First-principles data

crystal & case & functional & remark & result \\
\hline
Pbcn ZrO$_2$ (100) slab in vacuum (6 cation layers) & indexed on a 5.0 × 5.6 × 5.2 Å cell, with 1 × (O replaced by 2 F) on each face per 29 Å² cell & r2SCAN+rVV10 & not checked against measurements; the Pbcn crystal isn't quite a minimum & mean effective coordination number CN_eff for cation plane 1 from the top surface and its counterpart from the bottom surface 5.3; mean effective coordination number CN_eff for cation plane 2 from the top surface and its counterpart from the bottom surface 5.9; mean effective coordination number CN_eff for cation plane 3 from the top surface and its counterpart from the bottom surface 5.8 \\
Pbcn Hf$_{0.5}$Zr$_{0.5}$O$_2$ (111) slab in vacuum (5 cation layers) & indexed on a 4.9 × 5.7 × 5.2 Å cell, Hf and Zr in alternate planes, with 2 × (O replaced by NH) on each face per 48 Å² cell & r2SCAN+rVV10 & not checked against measurements; it may have no barrier to the lower form; sensitive to the arrangement of H; only metastable & effective coordination number in cation layer 1, counted from the surface with the higher vacuum level 4.8; effective coordination number in cation layer 2, counted from the surface with the higher vacuum level 5.8; effective coordination number in cation layer 3, counted from the surface with the higher vacuum level 5.8; effective coordination number in cation layer 4, counted from the surface with the higher vacuum level 5.9; effective coordination number in cation layer 5, counted from the surface with the higher vacuum level 4.8 \\